Calculated properties

When vacancy-ordered double perovskite Cs2PbCl6 (space group Fm-3m) (on the lattice of Cs2GeCl6) is calculated with CAM-B3LYP, the calculated bandgap is 5.5 eV.
When rhombohedral RbSbTe2 (space group R3m, no. 160) (constrained to the KSbTe2 lattice) is calculated with r²SCAN+D4, the calculated bandgap is 0.9 eV.
We ran DFT (LDA) on monoclinic AgCuLa2Zn2P4 (space group Cm, no. 8) and found that its calculated bandgap is 0.2 eV.
We ran PBEsol+D3(BJ) on orthorhombic ordered Mg0.5Zn0.5Se (space group Pmma, no. 51) and found that its calculated bandgap is 1.5 eV.
We ran DFT-HSE06 on Cs2MoO2S2 (space group C2/c) (-3.6% biaxial strain in the (001) plane) and found that its calculated bandgap is 3.1 eV.
When rhombohedral PdSrH6 (space group R-3m, no. 166) (under uniaxial strain of -1.5% in the [0001] direction) is calculated with DFT-PBEsol, the calculated bandgap is 1.6 eV.
When triclinic Sc2Cl2I3Br (space group P1, no. 1) is calculated with HLE16, the calculated bandgap is 2.1 eV.
When antifluorite dilithium telluride (space group Fm-3m, no. 225) is calculated with DSH, the calculated bandgap is 3.9 eV.